Relaxed structures from a DFT study of Na on Al's site at the threading screw (c-type) dislocation in AlN (P63mc)

They can include metastable forms and reference structures, such as a clean host or a free molecule. Learned potentials proposed many of the starting structures, and made any amorphous part.

The defect in the dipole's cell (Al335N336Na), relaxed in r2SCAN:
672
Lattice="17.0646 -18.8737 2.4891 20.2065 18.8737 -2.4891 0 0 9.9566" pbc="T T T"
N 26.645 11.673 -1.41
N 17.368 11.689 -1.342
N 15.823 14.366 -1.345
N 20.455 11.696 -1.209
N 23.553 11.689 -1.233
N 18.902 14.413 -1.11
N 22.006 14.402 -1.051
Al 14.231 9.897 -1.036
Al 26.672 9.871 -0.863
Al 15.787 12.571 -0.852
Al 15.8 7.229 -0.83
Al 17.347 9.897 -0.775
N 20.45 17.109 -0.8
Al 25.119 7.179 -0.734
Al 20.451 9.89 -0.656
Al 23.562 9.883 -0.686
Al 25.119 12.573 -0.671
Al 17.346 4.508 -0.557
Al 18.898 7.196 -0.649
Al 22.008 7.189 -0.616
Al 18.894 12.592 -0.633
Al 22.007 12.583 -0.575
Al 20.452 4.498 -0.463
Al 23.572 4.487 -0.509
Al 17.327 15.284 -0.533
Al 20.45 15.278 -0.396
Al 18.902 1.81 -0.23
Al 22.015 1.805 -0.217
N 34.393 1.819 -0.237
N 4.916 4.51 -0.11
Al 1.806 0.884 0.09
Al 4.901 0.884 0.089
Al 35.97 0.881 0.139
N 31.241 1.849 0.099
N 7.981 4.62 0.091
Al 14.116 -0.923 0.199
Al 7.942 0.929 0.249
N 9.335 2.078 0.171
N 32.827 4.506 0.235
Al 26.595 -0.928 0.285
Al 32.815 0.936 0.306
N 9.599 7.214 0.393
Al 15.767 -3.581 0.495
Al 25.086 -3.596 0.51
Al 6.456 3.599 0.477
N 11.158 9.902 0.528
N 11.067 -4.508 0.605
N 29.796 -4.522 0.633
N 11.159 4.51 0.582
Al 29.679 -1.241 0.692
Al 11.064 1.501 0.67
N 29.721 4.485 0.731
Al 12.665 -3.531 0.827
Al 7.981 6.355 0.8
N 12.71 7.211 0.751
Al 26.617 -6.319 0.867
Al 28.127 -3.729 0.905
Al 9.449 3.777 0.878
N 28.191 7.179 0.899
N 14.26 9.906 0.866
N 31.417 -1.883 0.968
N 12.872 1.966 1.036
Al 31.325 3.514 0.956
N 26.636 9.869 1.036
N 15.813 12.605 1.048
N 7.979 -4.492 1.061
N 14.281 4.559 1.093
N 15.817 7.216 1.071
N 17.362 9.905 1.125
Al 11.131 -6.291 1.186
N 9.562 -1.741 1.226
N 26.625 4.477 1.155
Al 11.119 6.311 1.159
N 25.087 7.179 1.163
N 20.452 9.895 1.246
N 23.545 9.89 1.215
N 25.094 12.591 1.231
Al 9.573 -9 1.332
Al 29.743 -6.291 1.254
N 4.902 -4.481 1.349
N 28.191 1.735 1.305
N 17.345 4.477 1.343
Al 29.782 6.27 1.308
N 18.901 7.186 1.252
N 21.996 7.182 1.285
Al 12.673 9.006 1.305
N 18.908 12.609 1.268
N 22.001 12.6 1.325
N 20.442 4.474 1.439
N 23.542 4.472 1.394
N 17.364 15.316 1.366
Al 9.565 -3.623 1.515
Al 31.3 -3.603 1.536
N 6.43 -1.778 1.53
Al 28.223 8.972 1.48
Al 14.225 11.697 1.453
N 20.458 15.304 1.503
Al 8.017 -6.307 1.558
N 34.383 -1.737 1.608
N 15.767 1.751 1.579
N 25.068 1.769 1.596
Al 28.209 3.602 1.609
Al 12.703 3.686 1.554
Al 14.235 6.35 1.569
Al 15.786 9.013 1.612
N 3.352 -1.771 1.669
N 18.877 1.77 1.671
N 21.982 1.77 1.684
Al 26.664 6.289 1.658
Al 25.106 8.976 1.727
Al 26.654 11.645 1.672
Al 17.34 11.692 1.738
Al 15.785 14.375 1.722
Al 17.333 6.301 1.81
Al 18.892 8.992 1.796
Al 22 8.988 1.837
Al 23.555 11.679 1.845
Al 6.469 -3.613 1.919
Al 15.77 3.61 1.912
Al 20.443 6.294 1.915
Al 23.553 6.29 1.87
Al 20.446 11.687 1.867
N 17.298 -0.929 1.991
N 20.418 -0.923 1.98
N 23.518 -0.932 2.01
N 1.801 0.925 1.991
N 4.904 0.93 1.995
N 35.954 0.936 2.035
Al 25.105 3.604 1.981
Al 18.892 14.384 1.968
Al 22.004 14.377 2.026
Al 3.358 -3.602 2.075
N 14.092 -0.976 2.119
N 26.561 -0.952 2.14
N 7.947 0.941 2.114
Al 18.881 3.603 2.076
Al 21.992 3.6 2.096
Al 7.883 -0.886 2.224
Al 32.763 -0.926 2.219
Al 10.67 -0.716 2.204
Al 14.134 0.948 2.186
N 32.767 0.988 2.218
N 18.869 -14.375 2.334
N 18.868 -3.611 2.258
N 21.984 -3.613 2.272
Al 4.894 -0.912 2.336
Al 29.307 0.776 2.331
Al 17.313 0.911 2.336
Al 26.539 0.885 2.285
Al 20.457 17.07 2.274
N 15.747 -14.373 2.435
N 20.427 -6.295 2.435
N 15.75 -3.619 2.39
N 25.097 -3.628 2.413
Al 1.8 -0.909 2.374
Al 35.952 -0.906 2.363
Al 20.426 0.91 2.37
Al 23.522 0.907 2.362
N 10.974 1 2.432
N 6.475 3.623 2.384
N 17.314 -11.689 2.519
N 20.426 -11.678 2.483
N 18.872 -8.99 2.52
N 21.98 -8.977 2.547
N 17.316 -6.301 2.492
N 23.543 -6.303 2.525
N 29.54 -0.932 2.451
N 23.523 -11.642 2.598
N 15.763 -9.005 2.637
N 14.196 -11.682 2.704
N 25.101 -8.99 2.722
N 14.206 -6.342 2.695
N 12.636 -3.684 2.732
Al 15.738 -1.768 2.728
Al 18.863 -1.781 2.664
Al 21.967 -1.783 2.678
Al 3.355 1.783 2.675
N 9.554 3.701 2.737
N 8.026 6.331 2.701
N 26.65 -6.32 2.765
N 28.196 -3.699 2.753
Al 25.041 -1.794 2.792
Al 6.436 1.787 2.773
Al 34.405 1.77 2.803
Al 17.32 -15.295 2.881
Al 20.423 -15.294 2.855
N 12.64 -8.998 2.896
Al 20.425 -4.478 2.909
N 31.288 3.654 2.864
Al 18.877 -12.597 3.035
N 11.075 -11.686 3.017
Al 17.325 -4.48 2.967
Al 23.528 -4.486 2.99
Al 9.493 1.855 3.042
Al 4.909 4.488 2.965
Al 14.216 -15.292 3.059
Al 15.775 -12.597 3.144
Al 21.972 -12.584 3.076
Al 17.333 -9.9 3.148
Al 20.427 -9.886 3.105
Al 18.88 -7.185 3.07
Al 21.975 -7.176 3.092
N 11.083 -6.308 3.087
Al 28.113 -1.851 3.056
N 11.16 6.285 3.06
Al 23.516 -9.865 3.215
N 9.534 -8.998 3.23
Al 15.789 -7.208 3.197
N 29.787 -6.265 3.153
Al 14.241 -4.541 3.179
Al 7.978 4.528 3.222
N 29.737 6.287 3.209
N 12.71 8.981 3.205
Al 14.229 -9.896 3.334
Al 25.074 -7.191 3.263
Al 26.616 -4.514 3.256
Al 12.724 -1.961 3.317
Al 32.895 4.524 3.284
Al 12.671 -12.593 3.397
N 9.424 -3.728 3.385
Al 31.389 1.928 3.439
N 28.193 8.979 3.381
N 14.263 11.685 3.351
Al 26.636 -9.868 3.462
Al 12.678 -7.207 3.484
N 7.958 -6.336 3.459
N 31.349 -3.505 3.466
N 12.671 3.529 3.452
N 28.085 3.686 3.496
N 14.25 6.279 3.464
Al 9.567 7.201 3.463
N 15.807 8.985 3.511
Al 11.122 -9.903 3.637
Al 28.191 -7.173 3.564
N 26.614 6.316 3.56
N 25.083 8.986 3.628
Al 11.125 9.899 3.607
N 17.366 11.684 3.636
N 26.636 11.663 3.574
N 15.834 14.371 3.615
Al 11.101 -4.519 3.671
Al 29.727 -4.463 3.719
Al 11.075 4.504 3.68
N 17.348 6.274 3.709
N 18.904 8.98 3.696
N 21.997 8.984 3.739
N 23.549 11.695 3.746
Al 9.567 -7.215 3.846
N 6.43 -3.579 3.829
N 10.963 -1.373 3.8
N 15.786 3.566 3.804
Al 29.753 4.497 3.786
N 20.444 6.276 3.815
N 23.535 6.277 3.773
Al 12.663 7.2 3.84
N 20.455 11.693 3.769
N 25.072 3.578 3.89
Al 14.224 9.896 3.944
N 18.913 14.402 3.869
N 22.011 14.404 3.928
N 3.343 -3.574 3.975
N 29.632 1.328 3.966
N 18.885 3.576 3.974
N 21.982 3.575 3.996
Al 28.22 7.192 3.971
N 7.906 -0.869 4.072
N 32.882 -0.831 4.131
N 14.125 0.868 4.101
Al 14.198 4.494 4.146
Al 15.775 7.199 4.148
Al 26.663 9.869 4.119
Al 15.788 12.575 4.123
Al 7.968 -4.599 4.176
Al 9.287 -2.058 4.206
N 4.885 -0.877 4.236
N 17.307 0.878 4.229
N 26.564 0.881 4.156
Al 25.095 7.208 4.246
Al 17.338 9.888 4.203
N 20.477 17.109 4.176
N 1.804 -0.877 4.273
N 35.984 -0.865 4.256
N 20.423 0.883 4.269
N 23.514 0.879 4.263
Al 12.461 1.771 4.258
Al 26.62 4.572 4.256
Al 18.884 7.192 4.328
Al 20.445 9.89 4.323
Al 23.553 9.892 4.294
Al 18.895 12.585 4.348
Al 25.118 12.578 4.308
Al 4.902 -4.507 4.427
Al 31.421 -1.878 4.436
Al 27.974 2.027 4.359
Al 17.313 4.498 4.418
Al 21.994 7.194 4.363
Al 22.005 12.585 4.404
Al 17.345 15.277 4.443
Al 20.432 4.5 4.515
Al 23.539 4.502 4.472
N 15.803 -1.825 4.624
N 18.886 -1.81 4.563
N 21.986 -1.81 4.579
N 3.385 1.812 4.575
Al 15.707 1.806 4.598
Al 20.458 15.278 4.581
Al 6.434 -1.81 4.666
N 25.079 -1.815 4.69
Al 34.415 -1.798 4.656
N 6.521 1.811 4.675
Al 18.86 1.81 4.741
Al 25.061 1.813 4.708
N 34.462 1.837 4.697
N 17.315 -15.26 4.781
N 20.428 -15.261 4.756
N 20.437 -4.498 4.81
Al 3.352 -1.809 4.753
Al 21.973 1.811 4.766
N 18.878 -12.577 4.935
N 17.329 -4.508 4.866
N 23.553 -4.504 4.892
N 28.128 -1.932 4.874
N 9.701 1.86 4.9
N 4.941 4.502 4.868
N 14.197 -15.254 4.955
N 15.762 -12.576 5.044
N 21.988 -12.568 4.978
N 17.329 -9.897 5.048
N 20.436 -9.882 5.007
N 18.883 -7.195 4.97
N 21.993 -7.186 4.993
N 23.544 -9.872 5.115
N 15.786 -7.231 5.096
N 14.265 -4.618 5.075
N 26.658 -4.541 5.149
Al 17.343 -0.881 5.063
Al 20.433 -0.882 5.06
Al 23.526 -0.878 5.101
Al 1.828 0.885 5.069
Al 4.939 0.881 5.079
Al 36.011 0.886 5.111
N 8.059 4.52 5.113
Al 17.316 -17.091 5.183
N 14.209 -9.885 5.233
N 25.106 -7.203 5.162
N 12.912 -2.078 5.151
Al 14.304 -0.927 5.226
Al 26.659 -0.924 5.18
Al 8.132 0.924 5.179
N 32.902 4.596 5.181
N 12.65 -12.552 5.291
Al 18.886 -3.578 5.337
Al 21.987 -3.579 5.349
Al 32.992 0.927 5.324
N 31.56 2.043 5.292
Al 18.877 -14.394 5.412
N 26.67 -9.882 5.361
N 12.648 -7.212 5.387
N 9.612 7.203 5.362
Al 15.775 -14.395 5.514
N 11.091 -9.897 5.538
N 28.233 -7.194 5.463
Al 20.434 -6.276 5.514
Al 15.79 -3.597 5.456
Al 25.087 -3.583 5.494
Al 6.481 3.583 5.472
N 11.157 9.897 5.507
Al 17.334 -11.698 5.597
Al 20.428 -11.686 5.561
Al 18.883 -8.986 5.597
Al 21.977 -8.974 5.628
Al 17.339 -6.288 5.567
Al 23.536 -6.279 5.606
N 11.088 -4.509 5.57
N 29.802 -4.482 5.614
N 11.18 4.507 5.574
Al 23.515 -11.666 5.687
Al 15.795 -9.007 5.717
N 9.538 -7.208 5.747
Al 11.184 -1.499 5.651
N 29.743 4.499 5.685
N 12.706 7.2 5.737
Al 14.234 -11.682 5.778
Al 25.081 -8.983 5.803
Al 14.267 -6.352 5.788
Al 26.633 -6.296 5.844
Al 28.159 -3.555 5.809
Al 29.897 1.406 5.831
Al 9.582 3.533 5.799
Al 8.021 6.301 5.772
N 14.258 9.9 5.843
Al 12.798 -3.774 5.861
N 28.192 7.194 5.873
Al 12.678 -9.001 5.974
N 9.376 -1.964 6.019
Al 31.441 3.744 5.981
N 14.269 4.492 6.029
N 15.81 7.198 6.044
N 26.646 9.891 6.019
N 15.821 12.593 6.024
Al 11.125 -11.689 6.101
N 7.967 -4.556 6.081
Al 11.116 6.292 6.149
N 25.088 7.195 6.148
N 17.362 9.895 6.102
Al 11.129 -6.308 6.151
Al 29.737 -6.266 6.22
N 12.684 1.741 6.197
N 28.14 1.9 6.197
N 26.633 4.516 6.163
N 18.902 7.185 6.229
N 20.454 9.895 6.224
N 23.547 9.898 6.195
N 18.911 12.604 6.248
N 25.105 12.602 6.207
Al 9.574 -9 6.308
N 4.902 -4.474 6.327
N 31.48 -1.806 6.262
Na 29.451 -1.011 6.332
N 17.345 4.481 6.321
Al 29.784 6.293 6.276
N 21.998 7.183 6.265
Al 12.675 8.999 6.284
N 22.006 12.602 6.304
N 17.367 15.312 6.348
N 20.448 4.475 6.417
N 23.55 4.469 6.373
Al 14.227 11.693 6.425
Al 9.544 -3.683 6.541
N 15.817 1.779 6.503
Al 12.682 3.623 6.485
Al 14.23 6.307 6.523
Al 28.229 8.986 6.46
N 20.465 15.303 6.481
Al 8.011 -6.346 6.561
Al 31.316 -3.611 6.563
N 34.478 -1.76 6.55
N 6.481 -1.748 6.563
N 18.897 1.773 6.643
N 25.131 1.751 6.607
Al 15.783 9.001 6.585
N 3.372 -1.767 6.654
N 22.006 1.769 6.668
Al 28.22 3.669 6.654
Al 26.665 6.318 6.655
Al 25.112 8.993 6.709
Al 17.342 11.684 6.715
Al 26.676 11.679 6.651
Al 15.794 14.36 6.713
Al 17.334 6.302 6.788
Al 18.893 8.991 6.774
Al 22.004 8.99 6.816
Al 20.451 11.688 6.846
Al 23.564 11.687 6.823
Al 6.476 -3.607 6.898
Al 15.778 3.614 6.89
Al 20.446 6.294 6.893
Al 23.557 6.291 6.85
Al 18.896 14.384 6.944
N 17.344 -0.928 6.969
N 20.447 -0.922 6.961
N 23.567 -0.924 6.998
N 1.826 0.927 6.969
N 4.948 0.932 6.974
N 35.991 0.935 7.014
Al 25.12 3.601 6.964
Al 22.014 14.379 7.004
N 17.339 -17.057 7.082
Al 3.364 -3.599 7.058
N 14.3 -0.939 7.091
N 26.763 -0.946 7.109
N 8.155 0.977 7.099
Al 18.888 3.605 7.051
Al 22.002 3.6 7.078
N 18.885 -3.611 7.238
N 21.999 -3.61 7.249
Al 8.114 -0.945 7.169
Al 32.94 -0.913 7.199
Al 11.576 0.721 7.178
Al 14.364 0.888 7.199
N 32.927 0.937 7.175
N 18.885 -14.374 7.313
Al 4.934 -0.909 7.319
Al 17.353 0.914 7.31
Al 20.449 0.912 7.349
Al 26.739 0.934 7.254
Al 20.471 17.068 7.256
N 15.77 -14.364 7.414
N 20.437 -6.296 7.414
N 15.773 -3.621 7.363
N 25.121 -3.605 7.391
N 11.275 -0.996 7.41
Al 1.821 -0.908 7.355
Al 35.993 -0.908 7.352
Al 23.568 0.913 7.35
N 6.496 3.621 7.368
N 17.325 -11.684 7.498
N 20.439 -11.681 7.463
N 18.88 -8.99 7.498
N 21.992 -8.982 7.528
N 17.326 -6.303 7.469
N 23.554 -6.294 7.506
N 23.55 -11.67 7.583
N 15.773 -8.996 7.618
Al 18.893 -1.781 7.646
Al 3.381 1.784 7.65
N 14.22 -11.653 7.679
N 25.11 -8.987 7.701
N 14.223 -6.328 7.689
N 26.67 -6.301 7.738
N 12.693 -3.698 7.721
N 28.251 -3.569 7.732
Al 15.811 -1.785 7.749
Al 22 -1.78 7.656
Al 25.131 -1.762 7.734
Al 6.508 1.77 7.708
N 9.611 3.684 7.705
N 8.039 6.342 7.664
Al 20.441 -15.294 7.833
Al 34.447 1.77 7.817
N 31.3 3.596 7.838
Al 17.337 -15.292 7.861
N 12.646 -8.987 7.874
Al 17.34 -4.485 7.942
Al 20.439 -4.478 7.888
Al 4.921 4.482 7.947
Al 14.242 -15.278 8.03
Al 18.886 -12.595 8.014
N 11.091 -11.671 8.003
Al 18.887 -7.185 8.048
Al 23.547 -4.472 7.968
Al 12.753 -1.852 8.023
N 29.764 0.707 7.951
Al 15.786 -12.588 8.12
Al 21.985 -12.591 8.059
Al 17.339 -9.896 8.128
Al 20.435 -9.888 8.084
Al 21.986 -7.177 8.069
N 11.088 -6.282 8.053
N 29.776 -6.274 8.123
N 11.164 6.306 8.051
Al 23.531 -9.878 8.192
N 9.539 -8.978 8.209
Al 15.8 -7.203 8.184
Al 25.088 -7.182 8.235
Al 14.27 -4.525 8.206
Al 26.652 -4.483 8.194
Al 31.371 1.738 8.216
Al 8.006 4.542 8.152
N 29.742 6.252 8.178
N 12.714 8.992 8.183
Al 14.239 -9.879 8.315
Al 28.156 -1.802 8.284
Al 9.522 1.962 8.294
Al 32.893 4.475 8.302
N 14.268 11.679 8.325
Al 12.708 -12.543 8.385
Al 26.638 -9.879 8.439
N 31.361 -3.611 8.437
N 9.576 -3.526 8.439
N 12.824 3.728 8.355
N 14.291 6.334 8.424
Al 9.568 7.206 8.447
N 28.197 8.964 8.36
Al 12.682 -7.196 8.458
Al 28.19 -7.18 8.543
N 7.997 -6.277 8.456
N 28.222 3.501 8.546
N 15.821 9.001 8.486
Al 11.126 -9.887 8.618
Al 11.147 4.519 8.639
N 26.651 6.256 8.551
N 25.097 8.971 8.607
Al 11.124 9.896 8.586
Al 11.172 -4.5 8.668
Al 29.745 -4.49 8.698
N 29.795 -0.722 8.659
N 17.362 6.283 8.691
N 23.55 6.265 8.749
N 18.91 8.983 8.675
N 22.003 8.98 8.717
Al 9.584 -7.195 8.837
N 6.46 -3.565 8.79
N 11.284 1.376 8.775
N 15.819 3.58 8.8
Al 29.811 4.466 8.798
N 20.455 6.275 8.793
Al 12.681 7.214 8.806
N 25.107 3.552 8.856
N 3.36 -3.573 8.957
N 14.343 0.871 9.046
N 18.908 3.575 8.951
N 22.004 3.571 8.976
Al 28.234 7.172 8.958
Al 8.048 -4.491 9.134
Al 31.461 -1.84 9.075
N 8.12 -0.865 9.084
N 32.974 -0.83 9.073
Al 14.28 4.6 9.145
Al 9.781 -1.77 9.245
N 4.938 -0.876 9.212
N 26.738 0.837 9.163
N 17.367 0.879 9.21
N 20.457 0.881 9.248
N 23.573 0.875 9.244
Al 12.96 2.06 9.18
Al 26.696 4.467 9.227
N 1.821 -0.879 9.254
N 35.996 -0.874 9.251
Al 28.44 1.688 9.296
Al 4.931 -4.495 9.403
N 18.867 -1.808 9.547
N 3.356 1.812 9.549
Al 6.538 -1.803 9.582
N 21.985 -1.811 9.554
N 25.093 -1.827 9.634
N 6.442 1.827 9.604
Al 15.815 1.812 9.639
Al 25.17 1.789 9.65
N 20.441 -15.26 9.733
Al 3.384 -1.807 9.723
N 15.728 -1.809 9.651
Al 34.419 -1.795 9.66
N 17.325 -15.259 9.761
N 17.306 -4.5 9.845
N 20.429 -4.496 9.789
N 14.207 -15.262 9.931
N 18.879 -12.575 9.914
N 18.873 -7.191 9.95
N 23.548 -4.503 9.869
N 12.546 -1.859 9.881
N 15.762 -12.575 10.021
N 21.992 -12.572 9.958
N 17.321 -9.889 10.027
N 20.433 -9.882 9.985
N 21.988 -7.186 9.969
Al 20.428 -0.884 10.036
N 23.541 -9.873 10.089
N 15.761 -7.204 10.082
N 25.098 -7.211 10.134
N 26.641 -4.574 10.092
N 14.187 -4.52 10.097
N 28.085 -2.026 10.1
Al 17.311 -0.879 10.052
Al 23.534 -0.888 10.064
Al 17.337 -17.09 10.164
N 14.202 -9.889 10.215
N 12.65 -12.585 10.285
N 26.668 -9.88 10.34
Al 18.874 -3.578 10.315
Al 21.982 -3.579 10.327
Al 18.883 -14.393 10.39
N 12.634 -7.205 10.356
N 28.229 -7.199 10.445
Al 15.777 -14.394 10.49
Al 20.429 -11.687 10.539
N 11.089 -9.903 10.517
Al 17.327 -6.281 10.549
Al 20.428 -6.275 10.491
Al 17.331 -11.693 10.575
Al 18.879 -8.983 10.576
Al 21.975 -8.974 10.604
Al 23.53 -6.282 10.581
Al 23.52 -11.667 10.656
Al 15.782 -8.994 10.697
N 9.541 -7.203 10.734
Al 14.231 -11.691 10.764
Al 25.076 -8.987 10.778
Al 14.226 -6.299 10.76
Al 12.674 -8.995 10.953
Al 11.124 -11.7 11.076
N 17.31 -17.061 12.064
